Simulation summary

We ran HSE06 on the (101) facet of Ti₅Rh₄Pt in P4/mmm (8.6 Å film) (remark: doubtful: it includes the strain energy of another functional's geometry) and found that its surface energy is 2.17 J/m2.
We ran PBEsol on the (100) facet of Ta₃W₃Mo₂ in Immm (8.0 Å film) and found that its surface energy is 3.88 J/m2.
We ran PET-OMat-S (machine-learned potential) on the (112̄0) facet of RuCoNi₂ in P6̄m2 (5.1 Å film) and found that its surface energy is 2.43 J/m2.
We ran r2SCAN on the (100) facet of VNbO₄ in P4̄2₁m (7.0 Å film) and found that its surface energy is 1.28 J/m2.
We ran r2SCAN on the (100) facet of RaAgPoF in P4/nmm (4.7 Å film) and found that its surface energy is 0.38 J/m2.
When the (100) facet of Sc₅AsTe₅ in C2/m (6.0 Å film) is calculated with PBEsol, the surface energy is 1.07 J/m2.
When the (001) facet of La₅P₄S in I4/mmm (14.9 Å film) is calculated with r²SCAN+SOC (remark: doubtful: it includes the strain energy of another functional's geometry), the surface energy is 0.71 J/m2.
When the (101̄1) facet of SrAs₂O₆ in P6₃/mcm (5.9 Å film) is calculated with r2SCAN, the surface energy is 0.84 J/m2.
When the (001) facet of Pd₃AuSn in C2/c (6.9 Å film) is calculated with vdW-DF-cx (remark: doubtful: it includes the strain energy of another functional's geometry), the surface energy is 1.47 J/m2.
We ran CHGNet 0.3.0 (machine-learned potential) on the (100) facet of Rh₂O₃ in Pbcn (3.6 Å film) and found that its surface energy is 0.74 J/m2.
When the (110) facet of ZrV₄Ru₅ in P4/mmm (6.3 Å film) is calculated with PBEsol, the surface energy is 2.65 J/m2.
We ran PBEsol on the (110) surface of Fe2PtPdNi2 in P4/mmm (3.7 Å film) and found that its surface energy is 2.31 J/m2.